Simulation summary

zinc-blende CdSe [F-43m], +1.5% uniaxial strain along [001] by bond-order (force field) → lowest optical-branch frequency at the BZ center (negative for an imaginary mode) 224.9 cm-1
Na6CTe [P-6m2] by MACE-MPA-0 (machine-learned potential) → lowest optical-branch frequency at the BZ center (negative for an imaginary mode) -55.34 cm-1
ordered GeS0.5Se0.5, sheet, uniaxially strained by +1% along a shortest lattice vector by CHGNet 0.3.0 (machine-learned potential) (remark: doubtful: it relaxed to a cell whose proportions differ from the given one's by over 8%) → lowest optical-branch frequency at the BZ center (negative for an imaginary mode) 52.31 cm-1
Nb4AlN5 [C2/m, No. 12] by PET-OMat-S (machine-learned potential) → lowest optical-branch frequency at the BZ center (negative for an imaginary mode) 84.15 cm-1